Simulation summary

Crystal & System & Theory & Remark & Al-N distance in the transition state (breaking bond) [Å] & Magnitude of the transition state's imaginary frequency (rigid slab) [cm-1] & Net Bader charge on the adsorbate in the transition state [e] & Zero-point correction to the forward barrier [eV] \\
\hline
reaction Al(N(CH3)2)3* → Al(N(CH3)2)2* + N(CH3)2* on Al-terminated RuAl(100) precovered with 3.1 N(CH3)2 per nm² & 1.61 nm² cell & rev-vdW-DF2 & the layer rearranges into a higher form than its reference, and a lower one may exist; the search may have missed a lower arrangement of the layer & 3.18 & 122 & -0.55 & -0.04 \\
reaction Al(N(CH3)2)(acac)* → Al(acac)* + N(CH3)2* on Al-terminated NiAl(100) & acac: acetylacetonate & rev-vdW-DF2 & - & 3.29 & 106 & -2.50 & 0.00 \\